Formula & Space group & Functional & Computed band gap [eV] \\
\hline
In2Ga2As3Sb & No. 38 & GGA-PBEsol & 0.0 \\